Simulation summary

RPBE//rev-vdW-DF2 run on bond-breaking step NH3* → NH2* + hydrogen adatom on rhodium (111) with a preadsorbed PF3 density of 3.0 nm⁻², cell cross-section 1.01 nm^2 finished: activation barrier from the adsorbed reactant = 1.55 eV, reverse activation barrier from the separately adsorbed products = 1.15 eV, energy of the transition state less that on the clean surface, both relative to the gas = -0.05 eV
RPBE run on SrF2 (Fm-3m), cubic fluorite phase, [100] tensile loading, zero lateral and shear stresses finished: true tensile stress (at 15% tensile strain) = 12.8 GPa